With r2SCAN+rVV10, we obtain for Pd13Te3 (100) on PtSn (10-11) an ideal work of separation (W_sep) of 2.79 J m⁻², a shortest distance across the interface of 2.61 Å and a work function of the film minus that of the substrate of -0.18 eV.

Calculations on the Mg2Au/Ge (001) contact with r²SCAN yield an areal energy density of the interface of 0.66 J m⁻².

Calculations on P42/mnm IrO2(101) on R-3c IrF3(11-20) with r2SCAN+rVV10 with HSE06 band edges (remark: this method failed a lab check: a barrier's change between two metals on one substrate) yield a Schottky barrier Φn of 2.02 eV and a Schottky barrier Φp of 1.21 eV.

Calculations on PdCoO2 (01-12) on CdBr2 (0001) [4H polytype] with r2SCAN+rVV10 (remark: this method failed a lab check: work of separation) yield an ideal work of separation (W_sep) of 0.34 J m⁻².